1. TaNbC2 [P63/mmc]: the RPA on formation and cohesion (on r2SCAN's orbitals) formation energy by the RPA -0.72 eV per atom, cohesive energy by the RPA 8.03 eV per atom
2. Zr2CdC [P63/mmc, hexagonal]: the RPA on formation and cohesion (on r2SCAN's orbitals) (remark: from hcp Zr) formation energy by the RPA -0.62 eV per atom
3. Hf9N10 [C2/m]: the RPA on formation and cohesion (on r2SCAN's orbitals) formation energy by the RPA -1.76 eV per atom, cohesive energy by the RPA 7.27 eV per atom
4. monoclinic hafnium oxide: the RPA on formation and cohesion (on r2SCAN's orbitals) formation energy by the RPA -3.78 eV per atom, cohesive energy by the RPA 7.53 eV per atom [experiment: formation enthalpy -1144 kJ/mol (monoclinic), cohesive energy 7.6959 eV per atom (monoclinic, 0 K)]
5. W2NiPt3 [Pmmn]: the RPA on formation and cohesion (on r2SCAN's orbitals) formation energy by the RPA -0.25 eV per atom, cohesive energy by the RPA 6.56 eV per atom
6. Co2HfGe [Fm-3m, cubic]: the RPA on formation and cohesion (on r2SCAN's orbitals) (remark: from ferromagnetic hcp Co) formation energy by the RPA -0.38 eV per atom
7. TbCrSi [P4/nmm, tetragonal]: the RPA on formation and cohesion (on r2SCAN's orbitals) formation energy by the RPA -0.49 eV per atom
8. zirconium(IV) nitride [C2/m, monoclinic]: the RPA on formation and cohesion (on r2SCAN's orbitals) (remark: from hcp Zr) formation energy by the RPA -1.63 eV per atom